DFT results

The (010) surface of Ba4Ti3O10 (Fmm2) (ending in BaO over TiO2) was studied in r2SCAN meta-GGA, where its surface energy equals 0.42 J/m2.
The (100) surface of MgCu2-type ZrZn2 (terminated by a half-occupied layer of Zr, with 2 Zn beneath) was studied in r2SCAN meta-GGA, where its surface energy equals 1.80 J/m2.
The (110) surface of Ti2Rh (I4/mmm, tetragonal) (Ti2Rh-terminated, with Ti2Rh beneath) was studied in r2SCAN meta-GGA, where its surface energy equals 2.29 J/m2.
Within r2SCAN+rVV10, the (001) surface of C10H14CdN4O4 (P-1, triclinic) (H-terminated, with H and H beneath) is found to have a surface energy of 0.09 J/m2.
The (100) surface of LuCoC2 (Amm2) (ending in half a plane of Lu over CoC2) was studied in r2SCAN meta-GGA, where its surface energy equals 2.10 J/m2.
The (01-11) surface of Dy2O2(CN2) (P-3m1, trigonal) (O-terminated, with N beneath) was studied in r2SCAN meta-GGA, where its surface energy equals 0.80 J/m2.
Within r2SCAN meta-GGA, the (001) surface of low-temperature LaIr2Si2 (terminated by a half-occupied layer of La, with Si beneath) is found to have a surface energy of 1.45 J/m2.
Within r2SCAN meta-GGA, the (100) surface of MnAl12 (Im-3) (ending in 4 Al over MnAl4) is found to have a surface energy of 1.21 J/m2.
The (001) surface of ZnNbO3F (C2/m) (ending in O over O and ZnNbF) was studied in r2SCAN meta-GGA, where its surface energy equals 0.65 J/m2.
Within r2SCAN meta-GGA, the (10-1) surface of Ag2Cr2O7 (silver dichromate) (P-1, triclinic) (O-terminated, with O and CrO beneath) is found to have a surface energy of 0.25 J/m2.
Within r2SCAN meta-GGA, the (110) surface of C15 NbCr2 (Fd-3m, cubic) (terminated by a half-occupied layer of Cr, with NbCr beneath) is found to have a surface energy of 3.33 J/m2.
Within r2SCAN+rVV10, the (010) surface of patronite vanadium tetrasulfide (C2/c, monoclinic) (S-terminated, with 2 S beneath) is found to have a surface energy of 0.16 J/m2.
Within r2SCAN+U, the (001) surface of MgV4O8 (C2, monoclinic) (V2O2-terminated, with O beneath) is found to have a surface energy of 0.79 J/m2.
Within r2SCAN meta-GGA, the (10-10) surface of hexagonal lanthanum oxide (terminated by a half-occupied layer of O, with LaO beneath) is found to have a surface energy of 1.07 J/m2.
Within r2SCAN meta-GGA, the (001) surface of DyB2C2 (P4/mbm, tetragonal) (terminated by a half-occupied layer of Dy, with B2C2 beneath) is found to have a surface energy of 1.81 J/m2.
Within r2SCAN meta-GGA, the (100) surface of Sc2PdAg (P4/mmm) (ending in half a plane of Sc over PdAg) is found to have a surface energy of 1.59 J/m2.
Within r2SCAN meta-GGA, the (110) surface of BaAl4S7 (Pmn21, orthorhombic) (S-terminated, with Ba beneath) is found to have a surface energy of 0.65 J/m2.
Within r2SCAN meta-GGA, the (111) surface of CrB-type nickel monoboride (B-terminated, with Ni beneath) is found to have a surface energy of 1.69 J/m2.
Within r2SCAN meta-GGA, the (111) surface of γ′-TiCo3 (TiCo3-terminated, with TiCo3 beneath) is found to have a surface energy of 2.42 J/m2.
Within r2SCAN meta-GGA, the (10-11) surface of EuAl2Ge2 (P-3m1, trigonal) (Al-terminated, with Ge beneath) is found to have a surface energy of 0.67 J/m2.
The (100) surface of CH3CoNa3O7P2 (P21/m, monoclinic) (terminated by O (out of PO), with 2 H, C, P (out of PO) and Na beneath) was studied in r2SCAN+rVV10, where its surface energy equals 0.81 J/m2.
Within r2SCAN meta-GGA, the (11-20) surface of Ba3Cr2S6 (R-3c, rhombohedral) (terminated by 2 Ba, with 2 S beneath) is found to have a surface energy of 0.60 J/m2.
The (01-12) surface of Ba2CaC6O6N6 (R-3, rhombohedral) (terminated by O (out of BaO), with Ba (out of BaO) and C beneath) was studied in r2SCAN meta-GGA, where its surface energy equals 0.66 J/m2.
Within r2SCAN meta-GGA, the (100) surface of orthorhombic perovskite SrOsO3 (terminated by 2 O, with Sr beneath) is found to have a surface energy of 1.25 J/m2.